Calculations on an In atom (bonded to 6 O; 3.72 Å from the defect) at an O vacancy (charge +2; the missing O was bonded to 3 In; nearest metals In at 2.3 Å, In at 2.5 Å, In at 2.8 Å, In at 3.2 Å and In at 3.2 Å) in amorphous In-Zn oxide (In:Zn = 5:1) with HSE06 on r2SCAN geometries (remark: such values missed their lab check, which had only other elements; a learned potential made the glass) yield a C_Q(¹¹⁵In) of -159 MHz. With r2SCAN with semicore states, we obtain for an In atom (bonded to 6 O at 2.11 to 2.31 Å) in amorphous In-Ga mixed oxide with a molar In-to-Ga ratio of 2:1 (pristine, quenched model 5) (remark: such values missed their lab check, which had only other elements; a learned potential made the glass) a C_Q(¹¹⁵In) of 189 MHz. Calculations on an In atom (bonded to 5 O at 2.06 to 2.23 Å) in amorphous In-Zn mixed oxide with a molar In-to-Zn ratio of 2:1 (pristine, quenched model 7) with r2SCAN with semicore states (remark: such values missed their lab check, which had only other elements; a learned potential made the glass) yield a C_Q(¹¹⁵In) of -272 MHz.